Calculated properties

HSE06 ΔSCF on r2SCAN+rVV10 geometries run on hydroxylated α-Al2O3(0001) slab carrying 15.3 bridging OH groups per square nanometer of surface, V atom (in C6H14O3V; bonded to 3 O, and to O of the surface) of the adsorbed product of the step O-H* + VO(OiPr)3 → O-VO(OiPr)2* + iPrOH, surface coverage 0.73 nm⁻² (remark: not checked against measurements; the product may have lower forms; less sure, as electrons probably drifted into a level that the hole pulls down; less sure for a transition metal in a compound) finished: core-level V 2p3/2 binding-energy shift (relative to V bonded to 4 O in gaseous VO(OiPr)3) = -1.03 eV